Computed values

amorphous Si–Al–P–O (28.2 at.% Si, 3.4 at.% Al, 2 at.% P and 66.4 at.% O) was studied in r²SCAN+rVV10 (remark: a learned potential made the glass), where its density equals 2.260 g/cm³, its Young's modulus equals 66.6 GPa, its mean coordination of the cations equals 4.00, its mean bond length equals 1.627 Å and its formation energy equals -2.94 eV/atom.
Within r²SCAN+rVV10, amorphous Hf–La–Al–O–N (20.8 at.% Hf, 11.2 at.% La, 8 at.% Al, 39 at.% O and 21 at.% N) (remark: a learned potential made the glass) is found to have a density of 7.595 g/cm³, a Young's modulus of 121 GPa, a mean coordination of the cations of 5.65, a mean bond length of 2.212 Å and a formation energy of -2.89 eV/atom.
amorphous Al–Hf–Si–O–N (13.6 at.% Al, 13.2 at.% Hf, 9.9 at.% Si, 57 at.% O and 6.3 at.% N) was studied in r²SCAN+rVV10 (remark: a learned potential made the glass), where its density equals 5.589 g/cm³, its Young's modulus equals 140 GPa, its mean coordination of the cations equals 5.05, its mean bond length equals 1.917 Å and its formation energy equals -3.10 eV/atom.
Within r²SCAN+rVV10, amorphous GeSbSe (atomic ratio Ge:Sb:Se = 23:18:59) (remark: a learned potential made the glass) is found to have a density of 4.801 g/cm³, a Young's modulus of 21.3 GPa, a mean coordination of 2.67, a mean bond length of 2.506 Å and a formation energy of -0.181 eV/atom.
Within r²SCAN+rVV10, amorphous Sn–In–Zr–O (18.4 at.% Sn, 12.4 at.% In, 4.6 at.% Zr and 64.6 at.% O) (remark: a learned potential made the glass) is found to have a density of 6.491 g/cm³, a Young's modulus of 114 GPa, a mean coordination of the cations of 5.86, a mean bond length of 2.106 Å and a formation energy of -2.01 eV/atom.
Within r²SCAN+rVV10, amorphous Ti–La–O (19.8 at.% Ti, 16.2 at.% La and 64 at.% O) (remark: a learned potential made the glass) is found to have a density of 5.186 g/cm³, a Young's modulus of 99.3 GPa, a mean coordination of the cations of 6.40, a mean bond length of 2.236 Å and a formation energy of -3.58 eV/atom.
amorphous Hf–La–Sr–O (28.4 at.% Hf, 4.5 at.% La, 1.7 at.% Sr and 65.3 at.% O) was studied in r²SCAN+rVV10 (remark: a learned potential made the glass), where its density equals 8.694 g/cm³, its Young's modulus equals 132 GPa, its mean coordination of the cations equals 6.53, its mean bond length equals 2.192 Å and its formation energy equals -3.73 eV/atom.
amorphous In–Sn–Hf–O (21.8 at.% In, 13.3 at.% Sn, 1.8 at.% Hf and 63 at.% O) was studied in r²SCAN+rVV10 (remark: a learned potential made the glass), where its density equals 6.972 g/cm³, its Young's modulus equals 116 GPa, its mean coordination of the cations equals 5.82, its mean bond length equals 2.123 Å and its formation energy equals -1.89 eV/atom.
amorphous Si–Al–La–O–N (25.8 at.% Si, 8.8 at.% Al, 2.2 at.% La, 53 at.% O and 10.1 at.% N) was studied in a learned potential, where its density equals 2.800 g/cm³, its number density equals 74.55 atoms/nm³ and its mean coordination of the cations equals 4.216.
Within a learned potential, amorphous As42Te58 is found to have a density of 5.435 g/cm³, a number density of 31.03 atoms/nm³ and a mean coordination of 2.59.
amorphous Sr–Si–O–N (22.8 at.% Sr, 21.9 at.% Si, 33.2 at.% O and 22.2 at.% N) was studied in a learned potential, where its density equals 3.785 g/cm³, its number density equals 66.08 atoms/nm³ and its mean coordination of the cations equals 5.392.
amorphous Ti50Zr30Hf20 oxide was studied in r²SCAN+rVV10 (remark: a learned potential made the glass), where its density equals 5.581 g/cm³, its Young's modulus equals 129 GPa, its mean coordination of the cations equals 6.02, its mean bond length equals 2.035 Å and its formation energy equals -3.50 eV/atom.
amorphous CaWZr (atomic ratio Ca:W:Zr = 50:28:22) was studied in r²SCAN (remark: a learned potential made the glass), where its density equals 4.965 g/cm³, its mean coordination equals 12.2, its mean bond length equals 3.455 Å and its formation energy equals 0.326 eV/atom.
Within r²SCAN+rVV10, amorphous Ta–Al–O (24.7 at.% Ta, 5.4 at.% Al and 69.9 at.% O) (remark: a learned potential made the glass) is found to have a density of 7.015 g/cm³, a Young's modulus of 92.2 GPa, a mean coordination of the cations of 5.42, a mean bond length of 1.934 Å and a formation energy of -3.04 eV/atom.
Within r²SCAN+rVV10, amorphous GeAsSbTe (atomic ratio Ge:As:Sb:Te = 37:28:5:30) (remark: a learned potential made the glass) is found to have a density of 5.331 g/cm³, a Young's modulus of 31.6 GPa, a mean coordination of 3.08, a mean bond length of 2.592 Å and a formation energy of 0.0909 eV/atom.
Within r²SCAN+rVV10, amorphous Hf–Zr–Mg–Ti–O (20.3 at.% Hf, 7.9 at.% Zr, 3.4 at.% Mg, 2.8 at.% Ti and 65.5 at.% O) (remark: a learned potential made the glass) is found to have a density of 7.622 g/cm³, a Young's modulus of 143 GPa, a mean coordination of the cations of 6.19, a mean bond length of 2.092 Å and a formation energy of -3.62 eV/atom.
amorphous GaSbTe (atomic ratio Ga:Sb:Te = 19:28:53) was studied in r²SCAN+rVV10 (remark: a learned potential made the glass), where its density equals 5.632 g/cm³, its Young's modulus equals 24.9 GPa, its mean coordination equals 2.97, its mean bond length equals 2.781 Å and its formation energy equals -0.125 eV/atom.
Within r²SCAN+rVV10, amorphous Ge35Se65 (remark: a learned potential made the glass) is found to have a density of 4.230 g/cm³, a Young's modulus of 16.1 GPa, a mean coordination of 2.69, a mean bond length of 2.385 Å and a formation energy of -0.199 eV/atom.
Within r²SCAN+rVV10, amorphous Hf–Al–Ti–O (24.2 at.% Hf, 7.3 at.% Al, 3.1 at.% Ti and 65.5 at.% O) (remark: a learned potential made the glass) is found to have a density of 7.844 g/cm³, a Young's modulus of 146 GPa, a mean coordination of the cations of 5.96, a mean bond length of 2.040 Å and a formation energy of -3.59 eV/atom.
Within r²SCAN+rVV10, amorphous Ta–Hf–O (23.5 at.% Ta, 5.9 at.% Hf and 70.6 at.% O) (remark: a learned potential made the glass) is found to have a density of 7.858 g/cm³, a Young's modulus of 99.3 GPa, a mean coordination of the cations of 5.73, a mean bond length of 1.987 Å and a formation energy of -3.14 eV/atom.
amorphous CoFeZrTa (atomic ratio Co:Fe:Zr:Ta = 43:29:15:13) was studied in r²SCAN (remark: a learned potential made the glass), where its density equals 9.510 g/cm³, its mean coordination equals 12.5, its mean bond length equals 2.700 Å and its formation energy equals 0.0183 eV/atom.
amorphous Al–Ba–Ti–O (32 at.% Al, 4 at.% Ba, 4 at.% Ti and 60 at.% O) was studied in r²SCAN+rVV10 (remark: a learned potential made the glass), where its density equals 3.576 g/cm³, its Young's modulus equals 123 GPa, its mean coordination of the cations equals 5.02, its mean bond length equals 2.007 Å and its formation energy equals -3.26 eV/atom.
Within r²SCAN, amorphous ZrCuAl (atomic ratio Zr:Cu:Al = 54:28:18) (remark: a learned potential made the glass) is found to have a density of 6.389 g/cm³, a mean coordination of 12.1, a mean bond length of 2.978 Å and a formation energy of -0.154 eV/atom.
amorphous Zr–Hf–Y–O–N (24.2 at.% Zr, 7.9 at.% Hf, 7.5 at.% Y, 30.2 at.% O and 30.2 at.% N) was studied in r²SCAN+rVV10 (remark: a learned potential made the glass), where its density equals 6.297 g/cm³, its Young's modulus equals 140 GPa, its mean coordination of the cations equals 5.78, its mean bond length equals 2.185 Å and its formation energy equals -2.67 eV/atom.
Within r²SCAN+rVV10, amorphous Ge22P15Se32S31 (remark: a learned potential made the glass) is found to have a density of 3.282 g/cm³, a Young's modulus of 15.3 GPa, a mean coordination of 2.59, a mean bond length of 2.280 Å and a formation energy of -0.171 eV/atom.
amorphous GeSe (atomic ratio Ge:Se = 22:78) was studied in r²SCAN+rVV10 (remark: a learned potential made the glass), where its density equals 4.185 g/cm³, its Young's modulus equals 13.1 GPa, its mean coordination equals 2.44, its mean bond length equals 2.375 Å and its formation energy equals -0.116 eV/atom.
amorphous Ti–Al–Zr–O (15.3 at.% Ti, 13.1 at.% Al, 7.1 at.% Zr and 64.5 at.% O) was studied in r²SCAN+rVV10 (remark: a learned potential made the glass), where its density equals 4.116 g/cm³, its Young's modulus equals 147 GPa, its mean coordination of the cations equals 5.46, its mean bond length equals 1.946 Å and its formation energy equals -3.35 eV/atom.
amorphous Y–Si–Ti–Hf–O (19.8 at.% Y, 9.9 at.% Si, 4.4 at.% Ti, 2.6 at.% Hf and 63.4 at.% O) was studied in r²SCAN+rVV10 (remark: a learned potential made the glass), where its density equals 4.723 g/cm³, its Young's modulus equals 112 GPa, its mean coordination of the cations equals 5.82, its mean bond length equals 2.132 Å and its formation energy equals -3.58 eV/atom.
Within r²SCAN+rVV10, amorphous In–Mg–O (31.2 at.% In, 11 at.% Mg and 57.8 at.% O) (remark: a learned potential made the glass) is found to have a density of 6.153 g/cm³, a Young's modulus of 111 GPa, a mean coordination of the cations of 5.41, a mean bond length of 2.132 Å and a formation energy of -2.01 eV/atom.
amorphous Hf–Mg–O–N (34.9 at.% Hf, 5.2 at.% Mg, 30 at.% O and 30 at.% N) was studied in r²SCAN+rVV10 (remark: a learned potential made the glass), where its density equals 9.231 g/cm³, its Young's modulus equals 152 GPa, its mean coordination of the cations equals 5.53, its mean bond length equals 2.114 Å and its formation energy equals -2.61 eV/atom.
Within r²SCAN+rVV10, amorphous Sb37S37Se26 (remark: a learned potential made the glass) is found to have a density of 4.534 g/cm³, a Young's modulus of 20.4 GPa, a mean bond length of 2.553 Å and a formation energy of -0.172 eV/atom.
Within a learned potential, amorphous Si–Ta–O (22.6 at.% Si, 9.2 at.% Ta and 68.2 at.% O) is found to have a density of 3.546 g/cm³, a number density of 62.95 atoms/nm³ and a mean coordination of the cations of 4.327.